Task: estimate the DFT (r2SCAN) result for cubic TaN (110) (Fm3̄m) (15.5 Å slab, a cut that shares one atomic plane's atoms between the two sides, with N outermost on one side and Ta on the other, reconstructed in a cell of 3.11 × 8.79 Å, on the side cut with Ta outermost, for the N atom 0.34 Å below the outermost atom) (remark: in r2SCAN the structure is unstable, or nearly so, even before it's strained; may depend on the slab's thickness; r2SCAN probably overstates the clean faces' magnetism; the clean faces are a reconstruction, which may need heat to form; the slab may have begun to change phase, so it may depend on the thickness; the slab has begun to turn into another phase).
Answer: Bader charge -1.62 e and d_min(N-Ta) 1.992 Å

Q: What does DFT (r2SCAN) give for cubic BeTe (100) (F4̄3m) (19.8 Å slab, with a stepped cut in a cell of 5.66 × 5.66 Å, for the Be atom 1.54 Å below the outermost atom) (remark: the clean faces are a reconstruction, which may need heat to form; may depend on the slab's thickness)?
A: The Bader charge is 1.51 e and the d_min(Be-Te) is 2.463 Å.

Q: What does DFT (r2SCAN) give for cubic PbSe (111) (Fm3̄m) (17.8 Å slab, with a stepped cut in a cell of 4.37 × 7.57 Å, for the Se atom 1.32 Å below the outermost atom) (remark: may depend on the slab's thickness)?
A: The Bader charge is -0.88 e and the d_min(Se-Pb) is 2.874 Å.

Q: What does DFT (r2SCAN) give for cubic SrO (111) (Fm3̄m) (17.9 Å slab, with a stepped cut in a cell of 7.30 × 7.30 Å at 60°, on one of the slab's two faces, for the Sr atom 1.21 Å below the outermost atom) (remark: may depend on the slab's thickness)?
A: The Bader charge is 1.49 e and the d_min(Sr-O) is 2.296 Å.

Q: What does DFT (r2SCAN) give for cubic BN (100) (F4̄3m) (18.0 Å slab, with a stepped cut in a cell of 5.11 × 5.11 Å, for the outermost B atom) (remark: may depend on the slab's thickness)?
A: The Bader charge is 2.23 e and the d_min(B-N) is 1.416 Å.

Task: estimate the DFT (r2SCAN) result for orthorhombic IrSi (001) (Pnma) (MnP-type structure, axes b < a < c, 18.8 Å slab, with a stepped cut in a cell of 5.54 × 6.50 Å, for the outermost Si atom) (remark: r2SCAN probably overstates the clean faces' magnetism).
Answer: Bader charge 0.92 e and d_min(Si-Ir) 2.406 Å

Task: estimate the DFT (r2SCAN) result for the (111) surface of CuZn (Pm-3m) (16.9 Å slab, with a stepped cut in a cell of 4.13 × 7.15 Å, for the Zn atom 0.30 Å below the outermost atom) (remark: may depend on the slab's thickness).
Answer: Bader charge 0.17 e and d_min(Zn-Cu) 2.468 Å